Al2Ge2O7 (space group C2/c)
functional: HSE06
theoretical bandgap: 5.61 eV

Bi2Sn2O7 (space group Cc)
functional: r2SCAN
modulus of rigidity: 61 GPa
tensile modulus: 156 GPa